Crystal & Space group & Functional & Film's extinction coefficient k at 365 nm & Film's refractive index n at 365 nm \\
\hline
ErSi (erbium monosilicide) & Cmcm, orthorhombic & r2SCAN, with independent particles & 2.48 & 2.91 \\